DFT results

According to GLLB-SC, HKSe (I4mm, no. 107) has a directional harmonic mean hole mass ⟨1/mh*⟩⁻¹ of 1.216 m_e.